DFT results

## monoclinic C10H6Tl2F4N4 in C2/m, no. 12, P = 3 GPa
rVV10 results
volume: 10.8 Å³/atom